DFT results

Within DFT-LDA, rhombohedral Mg₇S₅Se₂ (R3̄m, no. 166) ((0001) biaxial strain, ε = -2.4%) is found to have a hole mass (harmonic mean over directions) of 0.488 m_e.